Simulation summary

* BaPt2GeBi in P21/m, (100) surface, 19.1 Å film: MS-PBEl WF 3.46 eV
* Mn₃Ni₂ in P4/mmm, (001) slab, slab thickness = 7.6 Å: r2SCAN+rVV10 (remark: doubtful: it includes the strain energy of another functional's geometry) E_surf 3.41 J m⁻²
* IrCoCuAl, slab cut parallel to the (110) plane, about 8 Å thick, with nickel in place of the outermost aluminum: PBEsol WF 5.05 eV
* La2CoCuC in P4/mmm: PBEsol lattice parameter a 5.229 Å, c-axis length 3.586 Å
* FeF2, (001) film, about 10 Å thick: PBEsol+DMFT (remark: not the ground state) largest paramagnetic-state d-shell local moment at long times 3.911 μ_B, largest instantaneous d-shell moment m_inst 3.925 μ_B
* Na3LuCl6 in R-3, neutral Cl interstitial, 30-atom cell, from the pure elements: optPBE-vdW (remark: doubtful: it includes the strain energy of another functional's geometry) E_form 0.45 eV
* Ir₂PtNiAl₄ in P4mm, Zn-on-Ir substitution (8-fold site), 1 in every 8 substituted: r2SCAN+rVV10 substitution energy E_sub 2.25 eV
* Ba₂Pt₆SnGe in C2/m, neutral Pt vacancy (site 1 of 2), calculated in a cell of 30 atoms: PBEsol average DOS within approximately ±0.4 eV of the Fermi level 0.384 states/eV per atom
* YZnSbO in P4/nmm: MACE-MPA-0 (machine-learned potential) (remark: without LO-TO splitting) top zone-centre optical mode 419 cm^-1
* Mn₃Co₂ in C2/c, (001) slab, slab thickness = 5.8 Å: LDA (remark: doubtful) magnetization M 1.27 μB per atom
* WMo₃Se₅Te₃ in P1: r2SCAN+D3(BJ) computed largest spacing between adjacent energy levels near the Fermi level 0.832 eV, computed ε(lowest unoccupied) − ε(highest occupied) 0.832 eV
* Pd₆AuSb₂ in C2/m: PET-OMat-S (machine-learned potential) (remark: without LO-TO splitting) top zone-centre optical mode 185 cm^-1
* Ca3Ga4Al2 in C2/m, (010) surface, 4.4 Å film: LDA (remark: doubtful: it includes the strain energy of another functional's geometry) E_surf 1.05 J m⁻²
* Cu2HgSiSeTe3 in Cm: r²SCAN min. internuclear distance 2.322 Å
* Cu₂SiO₃ in Cmc2₁: SevenNet-0 (machine-learned potential) minimum optical phonon frequency ω_min at the Γ point (imaginary modes negative) 55.15 cm^-1
* Mn₃Fe₄ in R3m, (11-20) slab, slab thickness = 4.9 Å: PBEsol (remark: not the ground state; doubtful) average DOS within approximately ±0.2 eV of the Fermi level 1.286 states/eV per atom, spin polarisation in the vicinity of the Fermi level -5.19 %, maximum local spin moment 2.833 μ_B